Crystal & Space group & Case & Method & Remark & Substitution energy [eV] \\
\hline
SnSi5 & P3m1 & Bi substituting for Sn, 1 in 4 & rSCAN & doubtful: it includes the strain energy of another functional's geometry & 1.2 \\
ordered PbS$_{0.75}$Se$_{0.25}$ & Pmmm, #47 & point defect I$_{Se}$, substitution level 1/4 & PBEsol & doubtful & 0.6 \\
thorium titanate & C2/c, #15 & point defect Mn$_{Ti}$, substitution level 1/8 & PBEsol & - & 4.2 \\
GaBP2 & R3m & Cd substituting for Ga, 1 in 7 & PET-MAD-S 1.6+D3(BJ) (machine-learned potential) & - & 2.1 \\
In$_2$Ga$_2$Se$_3$Te & P3m1, #156 & point defect I$_{Se}$ (site 3 of 3), substitution level 1/12 & PET-OMAD-S+D3(BJ) (machine-learned potential) & - & 0.4 \\
molybdenum(IV) sulfide & - & point defect P$_{S}$ in a sheet, substitution level 1/24 & MACE-MPA-0 (machine-learned potential) & - & 1.5 \\
MoAl$_2$ & Cmmm, #65 & point defect Ga$_{Al}$ (site 2 of 3), substitution level 1/36 & LDA & doubtful: it includes the strain energy of another functional's geometry & 0.2 \\
ordered W$_{0.5}$Mo$_{0.5}$Te$_2$ & P-3m1, #164 & point defect Bi$_{Te}$ (site 3 of 4), substitution level 1/24 & rVV10 & - & 1.3 \\
HfSnS$_4$ & P2/m, #10 & point defect Sc$_{Hf}$, +1.5% biaxial strain in the (100) plane ({0001} of the parent hexagonal lattice), 1 in 4 substituted & r2SCAN & doubtful: it includes the strain energy of another functional's geometry & 0.8 \\
Ga$_2$AlAs$_3$ & P3m1, #156 & point defect Te$_{As}$ (next to 3 Al and 1 Ga), substitution level 1/12 & PBE+D3(BJ) & doubtful: it includes the strain energy of another functional's geometry & 0.9 \\
AuCu$_3$Sn$_4$ & P2/m, #10 & point defect In$_{Sn}$ (next to 2 Au and 4 Cu), substitution level 1/16 & vdW-DF & doubtful: it includes the strain energy of another functional's geometry & -0.1 \\
YSc$_2$N$_3$ & Cmcm, #63 & point defect O$_{N}$ (next to 5 Sc and 1 Y), substitution level 1/12 & PBE & doubtful & -3.1 \\
YSc$_3$B$_8$ & P6/mmm, #191 & point defect S$_{B}$ (site 1 of 2), substitution level 1/16 & AM05 & doubtful: it includes the strain energy of another functional's geometry & 0.2 \\
CdZn$_3$S$_3$Se & R3m, #160 & point defect Sb$_{Cd}$, substitution level 1/4 & SevenNet-l3i5 (machine-learned potential) & - & 1.8 \\
ordered Al$_{0.25}$In$_{0.75}$N & P-43m, #215 & point defect Fe$_{Al}$, substitution level 1/4 & r²SCAN+rVV10 & - & 3.3 \\
HfZr$_2$N$_3$ & P-3m1, #164 & point defect Nb$_{Zr}$, substitution level 1/8 & WC & doubtful: it includes the strain energy of another functional's geometry & 1.6 \\
δ-titanium(II) hydride & Fm-3m, #225 & point defect Sn$_{Ti}$, substitution level 1/16 & r2SCAN & - & 5.0 \\
alpha-Ta2C & P-3m1 & B substituting for C, 1 in 9 & PBE & doubtful: it includes the strain energy of another functional's geometry & 0.6 \\
Ta$_3$AlC$_2$ MAX phase & - & point defect Ga$_{Al}$, substitution level 1/8 & LDA & - & 0.0 \\
GeSiO4 & Cmmm & Bi substituting for Ge, 1 in 4 & PET-OMat-S (machine-learned potential) & - & 5.0 \\
Ag$_2$GaAlO$_4$ & P-3m1, #164 & point defect Sc$_{Al}$, substitution level 1/4 & PBEsol & doubtful: it includes the strain energy of another functional's geometry & -1.0 \\
B2 ScAg & Pm-3m & Zr substituting for Sc, 1 in 16 & MACE-MPA-0 (machine-learned potential) & - & 0.7 \\
GeSi$_5$C$_6$ & P3m1, #156 & point defect P$_{C}$ (site 6 of 6), substitution level 1/24 & PBE & - & 2.4 \\
ordered Sn$_{0.125}$Ge$_{0.875}$ & Pmm2, #25 & point defect As$_{Sn}$, substitution level 1/4 & rev-vdW-DF2 & doubtful: it includes the strain energy of another functional's geometry & 0.2 \\
BC$_2$N & Pmm2, #25 & point defect Al$_{B}$, substitution level 1/8 & PBEsol & doubtful & 4.2 \\
cobalt triphosphide & Im-3, #204 & point defect Ni$_{Co}$, substitution level 1/8 & PET-OMat-S (machine-learned potential) & - & 0.7 \\
SnGe5 & P3m1 & In substituting for Sn, 1 in 4 & PBE & - & 0.3 \\
Hf$_2$Ru$_2$AsP & P-6, #174 & point defect Pb$_{As}$ (next to 6 Hf and 3 Ru), substitution level 1/6 & PBE & doubtful: it includes the strain energy of another functional's geometry & 3.0 \\
BaMg$_2$Tl & Fm-3m, #225 & point defect Sn$_{Tl}$, substitution level 1/8 & SevenNet-l3i5 (machine-learned potential) & - & -0.4 \\
hexagonal indium mononitride & - & point defect Mg$_{In}$, substitution level 1/18 & PBEsol & - & -0.1 \\
6H-SiC & P63mc & Bi substituting for Si (site 1 of 3), 1 in 24 & PET-OMat-S (machine-learned potential) & - & 5.5 \\
B1 zirconium(III) nitride & - & point defect Nb$_{Zr}$, substitution level 1/16 & PBEsol & - & 1.5 \\